Simulation summary

Sc₂O₂S (0001) [P6₃/mmc]/HfO₂ (101) [P4₂/nmc] heterojunction / r2SCAN+rVV10 with HSE06 band edges / valence band offset E_v(Sc₂O₂S) − E_v(HfO₂): 1.58 eV / conduction band offset E_c(Sc₂O₂S) − E_c(HfO₂): -1.48 eV
beta-gallium(III) oxide [C2/m, no. 12] / HSE06 / theoretical min. direct gap: 4.20 eV / theoretical E_g^SOC: 4.18 eV [experimental value: smallest direct gap 4.9 eV (β, ARPES), band gap 4.9 eV (monoclinic)]
Pb (111) bonded to MgO (001) / r2SCAN+rVV10 / interfacial separation: 3.27 Å
YAlO₃ (100) [Pnma] with a Nb₅Si₃ (110) [I4/mcm] overlayer / r2SCAN+rVV10 / d_min (film–substrate): 1.97 Å / interface dipole barrier: 0.805 eV
Sn (100) bonded to Ti-terminated PbTiO₃ (100) / r2SCAN+rVV10 with HSE06 band edges / electron injection barrier: 0.835 eV
InN (101̄0) [P6₃mc] with a W (110) [Im3̄m] overlayer / r2SCAN+rVV10 (remark: this method failed a lab check: work of separation) / work of separation: 3.17 J m⁻²
Pr₂O₂Se (0001) [P3̄m1] with a Ta₂Se₃ (101̄) [P2₁/m] overlayer / r2SCAN+rVV10 (remark: this method failed a lab check: work of separation) / work of separation: 0.803 J m⁻²
Cs₂SnCl₆ (110) [Fm3̄m] with a ScAlO₃ (001) [Pnma] overlayer / r2SCAN+rVV10 / work of separation: 0.383 J m⁻² / d_min (film–substrate): 2.68 Å / interface dipole barrier: 0.541 eV
Au(111) on ZrO2(001) (baddeleyite structure) / r2SCAN+rVV10 / interfacial separation: 2.04 Å
LaNi₂ (100) [Fd3̄m] with a Zr₃Te (100) [I4̄] overlayer / r2SCAN+rVV10 / work of separation: 2.83 J m⁻² / d_min (film–substrate): 2.35 Å / work function of Zr₃Te minus that of LaNi₂: -0.198 eV
Fm-3m ThO2(110) on Cmc21 Ge2ON2(100), fit 2 / r2SCAN+rVV10 / work of separation: 0.819 J m⁻² / d_min (film–substrate): 2.35 Å / interface dipole barrier: -2.87 eV
In2Se3-tet/Sb₂Te₃ van der Waals heterostructure / HSE06 with r2SCAN's spin-orbit shift / theoretical energy gap of Sb₂Te₃: 0.718 eV / theoretical energy gap of In₂Se₃-tet: 1.50 eV
Fm-3m Cu(111) on R-3 CaSnO3(0001) / r2SCAN+rVV10 / d_min (film–substrate): 2.71 Å / interface dipole barrier: 3.02 eV
SrSnO₃ (010) [Pnma] with a W₂B (001) [I4/mcm] overlayer / r2SCAN+rVV10 (remark: this method failed a lab check: work of separation) / work of separation: 3.68 J m⁻²
P-4m2 AlInP2(112) [zincblende (110)] on P-3m1 SnSe2(0001) / r2SCAN+rVV10 / work of separation: 0.293 J m⁻² / d_min (film–substrate): 2.25 Å / interface dipole barrier: -0.504 eV
B₆As (101̄1) [R3̄m]/ZnCr₂O₄ (110) [Fd3̄m] heterojunction / r2SCAN+rVV10 with HSE06 band edges / valence band offset E_v(B₆As) − E_v(ZnCr₂O₄): 0.622 eV / conduction band offset E_c(B₆As) − E_c(ZnCr₂O₄): -0.243 eV